DFT results

When atomic H on the Si/Ti-terminated Ti5Si3(0001) surface (2.1 H atoms/nm², most stable site) is calculated with rev-vdW-DF2, the height of H above the clean surface's top atoms is 0.60 Å, the distance from H to the nearest Ti is 1.95 Å and the Bader charge of H is -0.64 e.

We ran rev-vdW-DF2 on H* on Si-terminated ZrSi<sub>2</sub>(021) (axes c < a < b, 1.6 H atoms/nm², most stable site) and found that its height of H above the clean surface's top atoms is 0.53 Å, its distance from H to the nearest Si is 1.56 Å and its Bader charge of H is -0.61 e.

When H-doped Mo(100) (one substitutional H in the topmost layer) (H sits at the side of the vacancy, whose formation is included) is calculated with rev-vdW-DF2 (remark: metastable, as the impurity lies lower away from the site), the height of H above the clean surface's top atoms is -0.18 Å, the displacement of H from the lattice site is 1.48 Å, the distance from H to the nearest Mo is 1.92 Å, the Bader charge of H is -0.39 e and the largest displacement of a host atom is 0.33 Å.

When one hydrogen atom incorporated on the cobalt sublattice of CoSi<sub>2</sub> at 1.9 Å below the Co/Si-terminated (110) face (H sits at the side of the vacancy, whose formation is included) is calculated with rev-vdW-DF2, the height of H above the clean surface's top atoms is -1.66 Å, the displacement of H from the lattice site is 0.95 Å, the distance from H to the nearest Si is 1.72 Å, the Bader charge of H is -0.64 e and the largest displacement of a host atom is 0.11 Å.